Computed values

| crystal | space group | system | functional | remark | result |
|---|---|---|---|---|---|
| 2H-MoS2 | #194 | Pb replacing Mo (PbMo) | r2SCAN+rVV10 with HSE06 band edges | - | ZPL energy for hole capture by the -2 charge state 0.96 eV; lattice relaxation energy for hole capture by the -2 charge state 0.03 eV; FWHM at 300 K of the luminescence from hole capture by a centre of charge -2 0.10 eV |
| BCl2* → BCl* + Cl* on Rh(111) | - | - | r2SCAN+rVV10//rev-vdW-DF2 | the same calculation in rev-vdW-DF2 missed its lab check; the slab's lower magnetic state isn't used | activation energy (Ea) relative to the adsorbed reactant state 0.20 eV |
| amorphous InGaZnO4 | - | O atom (bonded to 2 In, 1 Ga and 1 Zn; 2.97 Å from the defect) at an O vacancy holding two H (charge 0; as two H on metals; the missing O was bonded to 1 Ga and 3 Zn; nearest metals Zn at 1.7 Å, Zn at 1.9 Å, Zn at 2.5 Å, Ga at 3.1 Å and In at 3.4 Å) | r2SCAN | such values missed their lab check; a learned potential made the glass | oxygen-17 quadrupolar coupling C_Q -1.55 MHz; EFG tensor asymmetry 0.12 |
| HfO2 | Pca21 | interstitial O, in its lowest form at each charge | DD-r2SCAN | not checked against measurements | trap level Et − Ev (0/2-) 2.71 eV; pressure coefficient of the energy separation from the VBM up to the (0/-2) level 4 meV/GPa; rate of change with pressure of EC − ET for the (0/-2) level 7 meV/GPa |
| F-doped amorphous In-Zn-O (one F_O, In:Zn = 1:1) | - | EF = CBM, chemical-potential references ½F2, ½O2 | HISS | a learned potential made the glass; not checked against measurements; some sites trap no further electrons | standard deviation of the formation energy over sites, charge state +1 0.26 eV |
| Si dangling bond (backed by three O) with added F near the interface of nitrided SiO2 on Si(001) | - | 5.9 Å into the a-SiO2 from interface 1 | HISS | one site in one model; shallow levels aren't counted; a lower structure may be missing | single stable charge state over the full range of EF in the Si gap 0.00 e |
| dissociation of an isolated MoCl2Br2 molecule into MoCl2Br and Br⁻ upon capture of a free electron | - | - | CCSD(T)//ωB97X-D3(BJ) | not checked against measurements; some of this molecule's thresholds have a large triples correction | thermochemical threshold at 0 K -0.49 eV |
| SiH3SiH* → SiH3* + SiH* on the Si-terminated TiSi(210) surface (b < c < a) | - | - | rev-vdW-DF2 | this method missed its lab check | activation energy (Ea) relative to the adsorbed reactant state 0.35 eV |
| F on O's site in amorphous Ga2O3 | - | at an O site originally bonded to Ga at 1.85 Å, Ga at 1.85 Å, Ga at 1.96 Å | HISS | a learned potential made the glass; not checked against measurements; one site in one model; the ion has left its site, so it's more like an interstitial near a neutral vacancy | trap depth Ec − Et (1+/1-) 0.42 eV |
| gas-phase reaction BH2OCH(CH2N(CH3)2)(CH3) → CH3CHCHN(CH3)CH3 + BH2OH | - | - | r2SCAN+rVV10//PBE0-D3(BJ) | not checked against measurements | enthalpy of reaction at 298 K 89.2 kJ mol⁻¹ |
| Xe + Hf system (two neutral atoms in free space) | - | lowest state found, E(AB) − E(A) − E(B) | scalar-relativistic PBE0 | not checked against measurements | V(r = 0.9 Å) 474.6 eV; V(r = 1 Å) 307.9 eV; V(r = 1.1 Å) 204.5 eV |
| zinc-blende GaAs | #216 | B replacing As (BAs), 1×10²⁰ cm⁻³ of defects in the -2 charge state, neglecting phonon-carrier scattering | PBEsol (partly with r2SCAN force constants) + T-matrix and Boltzmann transport | the same calculation in r2SCAN missed its lab check on dopants that give free carriers | lattice thermal conductivity κL at 300 K in the mass-only approximation for defect scattering 31.2 W/(m·K) |